Computed values

formula	system	theory	remark	result
Ru(0001)-(2×2)-O (0.25 ML, hcp sites)	HfCl4 adsorbed on a full inhibitor layer of butanethiol (bound by BuSH → C4H9S* + ½ H2; 5.7 per nm²), 1.76 nm² cell	optB88-vdW//r2SCAN+rVV10	not checked against measurements	molecular adsorption energy (negative if bound) -0.45 eV
amorphous SiO2 with 4.1 OH per nm²	reaction [C8H17O3P]H* + Ru(EtCp)2 → [C8H17O3P]Ru(EtCp)* + EtCpH (Ru(EtCp)2 = bis(ethylcyclopentadienyl)ruthenium) at a full inhibitor layer of octylphosphonic acid (bound by OctPO3H2 + OH* → PC8H18O3* + H2O; 4.1 per nm²), 1.45 nm² cell, gas at 10 Pa	transition-state theory on ωB97M-V//r2SCAN+rVV10	not checked against measurements; from a constrained structure, not a true saddle; one patch of a glass that a learned potential made; the final products' energy is unknown; the slab has a lower form; with estimated vibrations	lg(r$_{net}$ / s⁻¹) per site, competing pathways excluded, T = 150 °C -64.8; lg(r$_{net}$ / s⁻¹) per site, competing pathways excluded, T = 250 °C -53.1; lg(r$_{net}$ / s⁻¹) per site, competing pathways excluded, T = 350 °C -45.0
OH-terminated monoclinic HfO$_{2}$($\bar{1}$11) (2.3 terminal and 2.3 bridging OH nm⁻²)	full inhibitor layer of (dimethylamino)trimethylsilane (bound by SiMe3(NMe2) + H* → SiC3H9* + C2H7N), 1.31 nm² cell, 3.1 molecules per nm²	rev-vdW-DF2//r2SCAN+rVV10	r2SCAN+rVV10 missed its lab check on layers' densities and losses	total reaction energy of the layer divided by its number of molecules -0.85 eV
bare Cu(111)	reaction RuCpEt(CO)2 → Ru(C5H5)Et(CO)* + CO* (RuCpEt(CO)2 = dicarbonyl(cyclopentadienyl)(ethyl)ruthenium) at a full inhibitor layer of aniline (bound by aniline → C6H6N* + ½ H2; 5.4 per nm²), less one molecule per cell,, 1.48 nm² cell, gas at 10 Pa	transition-state theory on rev-vdW-DF2//r2SCAN+rVV10	not checked against measurements; a lower path may exist; a surface atom is drawn up, over an unknown barrier; from a constrained structure, not a true saddle; the inhibitors move aside, over an unknown barrier; with estimated vibrations	Arrhenius activation energy at 250 °C, relative to the adsorbed state 3.48 eV; log10 of the first-order rate constant for reaction of the adsorbed species, in s⁻¹, at 250 °C -21.2; log10 of the reactive sticking probability at 250 °C -35.3
TiN (100), bare	Mo(CO)6 adsorbed on a full inhibitor layer of trichloro(propyl)silane (bound by Si(nPr)Cl3 → SiC3H7Cl2* + Cl*; 1.7 per nm²), 1.78 nm² cell, gas at 10 Pa	transition-state theory on rev-vdW-DF2//r2SCAN+rVV10	not checked against measurements; with estimated vibrations	log10 of the equilibrium fractional coverage by the intact molecule at 250 °C, ignoring reactions -6.7
clean W(110)	bis(acetylacetonato)dioxomolybdenum adsorbed on a full inhibitor layer of acetylacetone (enol) (bound by Hacac → C5H7O2* + ½ H2; 2.7 per nm²), 1.48 nm² cell	r2SCAN+rVV10	-	d(O_mol···H_inh), shortest 2.31 Å; h(Mo) of the precursor above the uppermost heavy atom of the unperturbed layer 2.7 Å; net Bader charge of the adsorbed molecule -0.06 e